Simulation summary

Formula & Space group & Case & Functional & Result & measured \\
\hline
CrAu7Bi & P4mm & - & DFT-r2SCAN & mean atomic volume 20.1 Å³ per atom & - \\
NiFeInO$_{4}$ & R3m & - & r2SCAN+U & magnetic moment per atom 0.00 μ_B/atom & NiFeInO4 (Fd-3m): saturation moment per atom 0.357 μB (slowly cooled from 1400 C) \\
Y$_{3}$FeC$_{4}$ & Immm & double counting: fixed, bands: pbesol, kelvin: 600 & PBEsol+DMFT at 600 K with a fixed double counting & magnetic-ion contribution to the states at the poorer edge of the DMFT gap (0 if there is no gap or a wide band sets it) 0.00 % & - \\
L21 Co$_{2}$MnSb & - & - & DFT-r2SCAN & rigidity modulus 89 GPa; Young modulus 230 GPa & - \\